Calculations on a (110)-oriented surface of intermetallic Zr$_6$Ni$_{16}$Al$_7$ in Fm$\bar{3}$m (ISPIN = 1) with r²SCAN yield a surface energy σ of 2.09 J/m^2.